| formula | case | theory | remark | core-level Ti 2p3/2 binding-energy shift (relative to the substrate's own line) [eV] |
|---|---|---|---|---|
| clean TiN(100) | surface Ti atom (bonded to 5 N, and to C of the adsorbate; 0.1 Å above the adsorbate-free surface's top heavy atom) beside intact adsorbed W(CO)6, coverage 0.86 × 10¹⁴ cm⁻² | RPBE ΔSCF on r²SCAN+rVV10 geometries | its lab check passed, but had no case like this | -0.06 |
| clean C54 TiSi2(001) surface | surface Ti atom (bonded to 8 Si, and to C of the adsorbate; 0.1 Å above the adsorbate-free surface's top heavy atom) beside intact adsorbed HfCp(NMe2)3, coverage 0.64 × 10¹⁴ cm⁻² | RPBE ΔSCF on r²SCAN+rVV10 geometries | its lab check passed, but had no case like this; the thin slab distorts; the surface is metastable, as it has a lower form; partly dissociated, with a bond stretched by over 18% | 0.56 |